VO2, (100) film, about 9 Å thick, with sulfur in place of the outermost oxygen by DFT (PBEsol) -> DOS near EF (about ±0.2 eV) 0.404 states/eV per atom, spin polarization P close to the Fermi level 78.20 %, maximum spin magnetic moment on a single atom 1.396 μ_B
MoReS2Te2 (Imm2), (110) surface, 5.0 Å film by DFT (PBE) -> DOS near EF (about ±0.2 eV) 0.479 states/eV per atom
TaAsO (010) (P21/c), film 8.4 angstroms in thickness by DFT (PBEsol) -> DOS near EF (about ±0.2 eV) 0.348 states/eV per atom
HfNbC2 (R-3m), (11-20) surface, 6.4 Å film by DFT (PBEsol) -> DOS near EF (about ±0.2 eV) 0.436 states/eV per atom